First-principles data

At the PET-OMat-S (machine-learned potential) level, Ti2GeSi3 (C2) shows a mean atomic volume of 14.6 Å³/atom.
At the PBEsol level, CoAg (#187) (-1.2% uniaxial strain parallel to [1-100]) shows a mean atomic volume of 13.7 Å³/atom.
At the PBE+D3(BJ) level, Ga6TeS2Se3 (#150) (under biaxial strain of -2.4% in the (0001) plane) shows a lattice parameter a of 6.367 angstrom, a c-axis length of 16.27 angstrom, a ρ_calc of 4.925 g/cm³, a mean nearest-neighbour distance of 2.423 angstrom, a min. Ga–1NN distance of 2.349 angstrom and a longest Ga–X distance (X = first-shell neighbor) of 2.630 angstrom.
At the GFN1-xTB (tight binding) level, GaAl2As3 (#8) (Cm ordered phase, 39% dissimilar pairs) shows a Debye characteristic temperature from elastic data of 304.0 K.